{"compound": "(-111) crystal plane of beta-phase ZrF4, as a surface", "system": "top Zr atom (originally bonded to 6 F) carrying 1 Br (the surface has 1 F fewer), 1.80 nm^2 surface supercell", "method": "r²SCAN+rVV10", "q_Bader(Zr) [e]": 2.76, "Δz(Zr), outward positive [Å]": 0.01, "minimum bond length of the Zr atom to the surface [Å]": 1.99, "number of bonds anchoring the zirconium atom to the surface that remain": 5}